- α-cristobalite SiO₂(101) with a surface fluorine density of 4.9 nm⁻², etch step (*O)2SiF2 + COF2(g) → (*O)SiF3 + *OCOF (COF2 breaking the Si-O back bond; once the site has reacted with 1 HF), 1.63 nm² surface cell: r2SCAN+rVV10 (remark: not checked against measurements) adsorption energy before reaction (negative if bound) -0.30 eV, reaction energy (from the separated reactants to the product) -0.30 eV, reaction energy (from the separated reactants to the product, at the best site found) -0.51 eV